compound	symmetry	case	functional	total spin moment per cell [Bohr magnetons]	largest local magnetic moment (spin contribution) [Bohr magnetons]
Rb5Co2O4	P-1	Ir substituting for Co (3-fold site), 1 in 8	r²SCAN+rVV10	18	2.350